DFT results

We ran PBE on B2 AlNi (on the lattice of NiMn) and found that its magnetic moment per atom is 0.00 μB/atom.

We ran rev-vdW-DF2 on Al2InSc3N6 (C2, #5) (remark: doubtful: it includes the strain energy of another functional's geometry) and found that its ΔHf is -1.45 eV per atom.

We ran PET-OMAD-S (machine-learned potential) on AsCuS2 (P3m1, #156) and found that its compression modulus is 90 GPa.

When Pb2SbTaO6 (Amm2, #38) is calculated with PBEsol, the ΔHf is -1.74 eV per atom.

When AuIn2Sb3 (Imm2, #44) is calculated with PBE+D3, the D(E) averaged from about 0.2 eV below to about 0.2 eV above EF is 0.443 states/eV per atom.

We ran MACE-MPA-0 (machine-learned potential) on ordered NiGe0.5Si0.5 (Pmc21, #26) and found that its volume per atom is 12.9 Å^3/atom.

We ran GLLB-SC on Sr6CN2Te (P4/mmm, #123) and found that its computed energy gap is 1.25 eV.

We ran PET-MAD-S 1.6+D3(BJ) (machine-learned potential) on an ultrathin sheet of Ga3SbTe6 and found that its ΔHf is -0.20 eV per atom.

We ran LDA on SnAuAg2 (P3m1, #156) (+0.5% biaxial strain in the (0001) plane) (remark: doubtful) and found that its D(E) averaged from about 0.2 eV below to about 0.2 eV above EF is 0.308 states/eV per atom.

When CdSiAsF (P3m1) is calculated with rev-vdW-DF2, the mass per unit volume is 4.749 g cm⁻³, the average nearest-neighbor distance is 2.363 Å, the lattice parameter along the a axis is 3.781 Å, the c-axis length is 13.24 Å and the F-site bond length averaged over the 3 nearest neighbours is 2.270 Å.

When CuCo5 (P-6m2, #187) (-1.5% biaxial strain in the (0001) plane) is calculated with MEAM (force field), the elastic strain energy is 5.779 meV per atom and the ⟨σ∥⟩ (tension positive) is -5.678 GPa.

When a sheet of CaSnO2 (+0.8% biaxial strain in its plane) is calculated with HSE06@PBE, the computed energy gap is 2.64 eV.